Simulation summary

Crystal & System & Theory & Remark & Nuclear quadrupole coupling constant C_Q of ¹⁷O [MHz] & Asymmetry parameter η of the electric field gradient tensor \\
\hline
underdense amorphous InGaZnO4 of density 5.24 g/cm³ & O atom (bonded to 2 In, 1 Ga and 1 Zn; 2.59 Å from the defect) at an O vacancy holding two H (charge 0; as two H on metals; the missing O was bonded to 2 In and 2 Zn; nearest metals In at 1.9 Å, In at 2.2 Å, Zn at 2.3 Å, Zn at 2.3 Å and Ga at 3.4 Å) & r²SCAN & such values missed their lab check; a learned potential made the glass & 2.20 & 0.52 \\